According to r2SCAN+U, NiCoAlO4 in P4122 has a formation energy of -2.0 eV/atom.